First-principles data

With PBE+D3, we obtain for CuZnS2 (Pmc21) (uniaxial [100] strain of -2.25%) a density of states within about 0.2 eV of the Fermi level of 0.629 states/eV per atom.
Calculations on RhSi (P21/c) with PBE yield a density of states within about 0.2 eV of the Fermi level of 0.094 states/eV per atom.
Calculations on KLaTi2O6 (Amm2) with PBE yield a volume of 12.3 Å³ per atom.
With vdW-DF-cx, we obtain for WHfS2Se2 (P3m1) (remark: doubtful: it includes the strain energy of another functional's geometry) a formation energy of -0.98 eV per atom.
With RPBE, we obtain for InSc2BN4 (Cm) (remark: doubtful: this method may have relaxed the cell to another structure than the given one) a hole mass (harmonic mean over directions) of 1.204 m_e.
Calculations on rutile WO2 (keeping the IrO2 lattice) with PBEsol yield a density of states within about 0.2 eV of the Fermi level of 0.860 states/eV per atom, an elastic constant C11 of 116.8 GPa, an elastic constant C12 of 576.4 GPa, an elastic constant C13 of 407.9 GPa, an elastic constant C33 of 320.6 GPa and an elastic constant C44 of -9.67 GPa.
With r²SCAN+rVV10, we obtain for In2AlAsSb2 (Imm2) (remark: doubtful: it includes the strain energy of another functional's geometry) a formation energy of -0.26 eV per atom.
Calculations on Ta3AlC2 (P63/mmc) (+3% strain along [0001], no Poisson relaxation) with LDA yield a density of states within about 0.4 eV of the Fermi level of 0.193 states/eV per atom and a uniaxial stress, positive in tension of 11.16 GPa.
With PET-MAD-S 1.6 (machine-learned potential), we obtain for Cu2NF (P-4m2) (remark: without LO-TO splitting) a highest zone-center phonon of 664 cm⁻¹.
With GLLB-SC, we obtain for Cd5HgS6 (P3m1) (+3.38% [0001]/[11-20] shear strain) a computed band gap of 1.63 eV.
Calculations on AgBiTeCl2 (Cmcm) with LDA (remark: doubtful: it includes the strain energy of another functional's geometry) yield a formation energy of -0.57 eV per atom.
Calculations on ordered AlAs0.75Sb0.25 (Cm) ((010)-plane biaxial strain: -0.5%) with SevenNet-l3i5+D3(BJ) (machine-learned potential) yield an energy relative to the unstrained cell of 0.454 meV/atom and a mean in-plane stress, positive in tension of -0.584 GPa.